Cu3Rh2IrMg6 (#12) was studied in PBEsol, where its density of states within about 0.4 eV of the Fermi level equals 0.337 states/eV per atom.
Within HISS+SOC, NbHf3S8 (#164) is found to have a density of states within about 0.4 eV of the Fermi level of 0.295 states/eV per atom.
Within r²SCAN, Ga2CuRh4Cr (#123) is found to have a density of states within about 0.4 eV of the Fermi level of 0.503 states/eV per atom and a largest spin moment on one atom of 2.711 μB.
Ag2Ba2SO3 (#69) was studied in r²SCAN, where its density of states within about 0.4 eV of the Fermi level equals 0.272 states/eV per atom and its highest zone-centre vibration of the computed cell equals 530.4 cm⁻¹.
Within PBEsol, SnGaRh6 (#65) is found to have a density of states within about 0.4 eV of the Fermi level of 1.008 states/eV per atom, a shear modulus (Hill average) of 95.93 GPa, a Young's modulus (Hill average) of 253.9 GPa, a highest zone-centre vibration of the computed cell of 252.8 cm⁻¹, an energy of mixing from Rh3Sn and Rh3Ga in the I4/mmm structure of 14.40 meV/atom and a Poisson's ratio (Hill average) of 0.323.
PtW (#2) was studied in LDA, where its density of states within about 0.4 eV of the Fermi level equals 0.571 states/eV per atom, its Drude plasma energy (mean over directions) equals 5.843 eV and its resistivity times mean free path, ρλ (mean over directions) equals 9.100 10⁻¹⁶ Ω m².
Zn4Au4Y2CaSr (#12) (-1.2% (001) biaxial strain) was studied in HISS (remark: doubtful: the average over energy may be far from the value at the Fermi level itself, and can even change the other way), where its density of states within about 0.4 eV of the Fermi level equals 0.497 states/eV per atom.
Ga2AuPt3Mg4 (#5) was studied in optB88-vdW, where its density of states within about 0.4 eV of the Fermi level equals 0.316 states/eV per atom.
Within LDA, In4SnTe7 (#164) is found to have a density of states within about 0.4 eV of the Fermi level of 0.393 states/eV per atom, a shear modulus (Hill average) of 15.40 GPa, a Young's modulus (Hill average) of 41.13 GPa, an elastic constant C11 of 78.14 GPa, an elastic constant C12 of 34.03 GPa and an elastic constant C13 of 30.98 GPa.
Within PBEsol, Fe2InCu3S6 (#5) (remark: not the ground state) is found to have a density of states within about 0.4 eV of the Fermi level of 0.654 states/eV per atom, a spin polarisation near the Fermi level of -21.61 % and a largest spin moment on one atom of 2.834 μB.
Within LDA, Mo2WTaS8 (#156) is found to have a density of states within about 0.4 eV of the Fermi level of 0.183 states/eV per atom.
Within r²SCAN, WMoNb3 (#63) is found to have a density of states within about 0.4 eV of the Fermi level of 0.856 states/eV per atom, a highest zone-centre vibration of the computed cell of 243.8 cm⁻¹ and an energy of mixing from Nb3Mo2 and Nb3W2 in the I4/mmm structure of 1.316 meV/atom.
Within r2SCAN+SOC, GaTi3B (#63) is found to have a density of states within about 0.4 eV of the Fermi level of 0.710 states/eV per atom.
Within vdW-DF3-opt1, TiTe3 (#11) is found to have a density of states within about 0.4 eV of the Fermi level of 0.412 states/eV per atom.
Sc3RuPt2 (C2/m) was studied in HSE06 (remark: doubtful: the cells may differ in a second way, such as a distortion that only some of them made, so their differences needn't come from the stated change), where its density of states within about 0.4 eV of the Fermi level equals 0.319 states/eV per atom.
Within HSE06, AlSc (#11) is found to have a density of states within about 0.4 eV of the Fermi level of 0.742 states/eV per atom and a highest zone-centre vibration of the computed cell of 348.8 cm⁻¹.
Within SOGGA11, In4NiCoY2 (#38) is found to have a density of states within about 0.4 eV of the Fermi level of 0.746 states/eV per atom.
W3RuO8 (#71) was studied in r²SCAN, where its density of states within about 0.4 eV of the Fermi level equals 0.407 states/eV per atom and its highest zone-centre vibration of the computed cell equals 870.4 cm⁻¹.
Within PBEsol, SnInAg10 (#12) (-1.5% (001) biaxial strain) is found to have a density of states within about 0.4 eV of the Fermi level of 0.292 states/eV per atom and a mean in-plane stress, positive in tension of -0.945 GPa.
PbHgCuLiTe4 (#82) was studied in PBEsol, where its density of states within about 0.4 eV of the Fermi level equals 0.312 states/eV per atom, its shear modulus (Hill average) equals 11.01 GPa, its Young's modulus (Hill average) equals 29.86 GPa, its highest zone-centre vibration of the computed cell equals 344.1 cm⁻¹, its energy of mixing from Cu2HgPbTe4 and Li2HgPbTe4 in the I-42m structure equals -3.359 meV/atom and its Poisson's ratio (Hill average) equals 0.356.
Ni4Sr3BaSi4 (#107) (2 GPa) was studied in PBEsol, where its density of states within about 0.4 eV of the Fermi level equals 0.697 states/eV per atom.
Sn2GePb9 (#156) was studied in r²SCAN, where its density of states within about 0.4 eV of the Fermi level equals 0.315 states/eV per atom.
Ga4Ta3 (#71) was studied in PBEsol, where its density of states within about 0.4 eV of the Fermi level equals 0.469 states/eV per atom and its highest zone-centre vibration of the computed cell equals 276.7 cm⁻¹.
AgPd2Sr2 (#12) was studied in GAM, where its density of states within about 0.4 eV of the Fermi level equals 0.413 states/eV per atom.